Calculated properties

We ran DFT (PBEsol) on monoclinic ordered In$_{0.25}$Ga$_{0.75}$P$_{0.25}$Sb$_{0.75}$ in Pm and found that its average volume per atom is 27.8 Å³/atom. When tetragonal La$_{2}$FeCoSi$_{2}$ in P$\bar{4}$m2 is calculated with r2SCAN meta-GGA, the density of electronic states g(E) within roughly 0.4 eV on either side of the Fermi level is 0.518 states/eV per atom. We ran DFT (PBEsol) on a neutral missing magnesium atom (VMg) (site 1 of 2) in trigonal Mg$_{4}$Ta$_{2}$Se$_{9}$ in P$\bar{3}$c1 (30-atom supercell) (remark: doubtful: the moment doesn't fit the electron count, so bands are partly filled on this k-mesh) and found that its total magnetic moment per cell is 0.583 μB and its maximum atom-resolved spin moment is 0.044 μB. When monoclinic ordered W$_{0.4}$Mo$_{0.6}$(100) surface in C2/m (thickness t = 6.5 Å) is calculated with r2SCAN meta-GGA, the density of electronic states g(E) within roughly 0.2 eV on either side of the Fermi level is 0.981 states/eV per atom. When monoclinic InAl$_{5}$N$_{6}$ in Cm is calculated with DFT (PBE), the lattice parameter a is 11.75 angstrom, the unit-cell edge length b is 3.191 angstrom and the unit cell dimension c is 7.578 angstrom. When a substitutional cobalt impurity at the aluminum site (CoAl) in alpha-AlF$_{3}$ in R$\bar{3}$c (1 of 8 replaced) is calculated with DFT (PBEsol), the lattice parameter a is 4.944 angstrom, the unit cell dimension c is 12.61 angstrom, the ⟨d⟩ from the doped site to its 6 NNs is 1.897 angstrom and the relative change in volume per atom is 0.650 %. When NiAs-type NiBi(11$\bar{2}$0) surface (thickness t = 4.1 Å) is calculated with DFT (PBEsol), the mean nearest-neighbour (NN) spacing is 2.553 angstrom, the slab thickness d between the centres of the outermost atoms is 2.599 angstrom and the shortest interatomic distance is 2.553 angstrom. When Se substituting for I (4-fold site) in BaI2 in P-62m (5.56% Se) is calculated with DFT (PBE) (remark: doubtful), the maximum atom-resolved spin moment is 0.278 μB.